Calculated properties

Crystal, System, Theory, Remark, Result
the reaction RuO3* → RuO2* + O* on Ru(0001) precovered with 5.9 I per nm², 1.02 nm² cell, optB88-vdW//rev-vdW-DF2, the same calculation in rev-vdW-DF2 missed its lab check on clean surfaces' barriers; the saddle has no imaginary mode on a rigid slab; any barrier to entering the layer is left out, energy of the transition state relative to the gas-phase reactant -2.83 eV
the reaction AlH3(N(CH3)3)* → AlH2(N(CH3)3)* + H* on Mo(110) precovered with 5.3 Br per nm², 1.12 nm² cell, r²SCAN+rVV10//rev-vdW-DF2, "the same calculation in rev-vdW-DF2 missed its lab check on clean surfaces' barriers; the layer rearranges into a higher form than its reference, and a lower one may exist", "energy of the transition state relative to the gas-phase reactant -3.07 eV; energy of the transition state less that on the clean surface, both relative to the gas 0.81 eV"